Computed values

| formula | symmetry | system | theory | result |
|---|---|---|---|---|
| SnInSb | P3m1, trigonal | on the lattice of AuSnSb | SCAN+rVV10 | electronic DOS in a window of about ±0.2 eV centered on the Fermi energy 0.392 states/eV per atom |
| Sc2Mn2Ni3Rh | Fmmm | - | DFT (PBEsol) | mixing energy relative to ScMnRh₂ and ScMnNi₂ in the P4/mmm structure -2.407 meV atom⁻¹; Voigt-Reuss-Hill Poisson ratio ν_VRH 0.315; aggregate compressional wave velocity V_P 5.667 km/s; speed of sound (shear waves, polycrystal) 2.948 km/s; elastic Debye temperature θ_D 410.9 K |